r²SCAN predicts that La₂WC₂ in P4₂/mnm has a W–C nearest-neighbor distance of 2.07 Å and a La–C nearest-neighbor distance of 2.55 Å.

r²SCAN gives La₂CuAu₃Ga₄ in P-4m2 an Au–Ga nearest-neighbor distance of 2.55 Å, a Cu–Ga nearest-neighbor distance of 2.55 Å and a La–Au nearest-neighbor distance of 3.36 Å.

r²SCAN predicts that Tl₃Np₂VS₆ in C2/m has a V–S nearest-neighbor distance of 2.59 Å, a Np–S nearest-neighbor distance of 2.75 Å and a Tl–S nearest-neighbor distance of 3.19 Å.

r2SCAN+rVV10 predicts that Bi₂Po₃ in R-3m has a Bi–Po nearest-neighbor distance of 3.15 Å.